First-principles data

[HSE06 hybrid DFT] monoclinic zirconium oxide, defect pair of a substitutional N impurity at the O site and a substitutional N impurity at the O site (NO–NO), charge -1, spin 1/2, on the O site with 4 Zr at a mean 2.21 Å and the O site with 4 Zr at a mean 2.21 Å, about Ci symmetry, nucleus: Zr with 5 O at 2.07 to 2.30 Å and 2 N at 2.12 to 2.26 Å, 2.12 Å from the atom with the most spin, mean of 2 alike (remark: this charge is never the stable one; the isotropic part lacks core polarization): b(⁹¹Zr) (axial hf coupling, A∥ = a + 2b) = -3.06 MHz